First-principles data

clean AlN(10-10) surface, C atom (in CH3; bonded to 3 H, and to Al of the surface) of reacted SiMe4 (split into C3H9Si (on Al and N) and CH3 (on Al)), adsorbed at an areal density of 1.08/nm² / r²SCAN ΔSCF on r²SCAN+rVV10 geometries (remark: not checked against measurements; other products may be lower) / core-level C 1s binding-energy shift (relative to C bonded to 3 H and Si in gaseous SiMe4) -1.92 eV / initial-state part of the C 1s shift (relative to C bonded to 3 H and Si in gaseous SiMe4) -0.46 eV / final-state (screening) part of the C 1s shift (relative to C bonded to 3 H and Si in gaseous SiMe4) -1.46 eV